We ran r2SCAN-D4//ωB97X-D3(BJ) on gaseous Ir(NH2)2 (name: diamidoiridium) (remark: not checked against measurements; a ground state's spin is unsure) and found that its adiabatic ionization energy is 7.87 eV.